With HSE06-D3(BJ)//r2SCAN+rVV10 with a ωB97M-V cluster correction, we obtain for the etch step (*Ge)2(*GeH)Ge(OH) + HF(g) → (*Ge)(*GeH)GeF(OH) + *GeH (HF breaking the Ge-Ge back bond) on (100) face of germanium in the 2×1 reconstruction, with each dimer passivated by one OH and one H and OH confined to one side of the row (at the Ge that starts bonded to O at 1.80, Ge at 2.44, Ge at 2.45 and Ge at 2.52 Å, whose 2.44 Å bond breaks, 1.28 nm² cell) (remark: r2SCAN+rVV10 missed its lab check on barriers) a reaction barrier measured from the adsorbed initial state of 2.01 eV, an E(TS) − E(separated reactants) of 1.27 eV and an Ea,rev of 1.31 eV.
Calculations on the etch step (*O)3SiCl + HF(g) + HF(g) → (*O)2SiClF + *OH + HF(g) (HF breaking the Si-O back bond, with a second HF as the proton's relay) on low-cristobalite SiO2(101) surface with 4.9 Cl per 100 Å² (1.63 nm² cell) with RPBE//r2SCAN+rVV10 (remark: r2SCAN+rVV10 missed its lab check on barriers) yield a reaction barrier measured from the adsorbed initial state of 1.25 eV, an E(TS) − E(separated reactants) of 1.25 eV and a backward barrier from a reaction intermediate of 0.10 eV.
With r2SCAN+rVV10, we obtain for the etch step (*N)3SiF + HCl(g) → (*N)2SiClF + *NH (HCl breaking the Si-N back bond) on a-Si3N4 surface at coverages of 4.3 nm⁻² for NH2 and 4.3 nm⁻² for NH (at the Si that starts bonded to F at 1.60, N at 1.73, N at 1.76 and N at 1.78 Å, whose 1.73 Å bond breaks, 1.16 nm² cell) (remark: this method missed its lab check on barriers; a higher saddle may lie on the way; a lower path may exist; a proton is already shared or passed in the adsorbed state; its edge-sharing tetrahedra may be unusually reactive; one patch of a glass that a learned potential made; one site of one small amorphous model; the surface is metastable, as it has a lower form) a reaction barrier measured from the adsorbed initial state of 1.65 eV.
Calculations on the etch step (*Si)(*SiH)2Si• + BCl3(g) → (*Si)(*SiH)2SiCl + BCl2(g) (the dangling bond taking Cl from BCl3) on Si(110), with one H on each top Si atom (1.25 nm² cell) with HSE06-D3(BJ)//r2SCAN+rVV10 with a CCSD(T) cluster correction (remark: this method missed its lab check on barriers; semilocal DFT tends to lower or remove radicals' barriers) yield a reaction barrier measured from the adsorbed initial state of 1.14 eV, an E(TS) − E(separated reactants) of 0.82 eV, a backward barrier from the surface-bound products of 0.22 eV and a ΔE_overall (maximum of later-state minus earlier-state energy, incl. desorption) of 1.18 eV.